At the r2SCAN+rVV10 level, a free-standing (110) film of 4 cation layers cut from monoclinic (P21/c) HfO2 (bare) (remark: not checked against measurements) shows an effective coordination number in cation layer 1 from the surface, averaged over both faces of 5.3 and an effective coordination number in cation layer 2 from the surface, averaged over both faces of 6.4.

According to r2SCAN+rVV10, a substrate-free ZrO₂ film 8 cation layers thick, cut parallel to the (110) plane of the monoclinic P21/c crystal (H₂O coverage of 4 per 39 Å² on each side) (remark: not checked against measurements) has an effective coordination number in cation layer 1 from the surface, averaged over both faces of 6.6, an effective coordination number in cation layer 2 from the surface, averaged over both faces of 6.8, an effective coordination number in cation layer 3 from the surface, averaged over both faces of 6.7 and an effective coordination number in cation layer 4 from the surface, averaged over both faces of 6.7.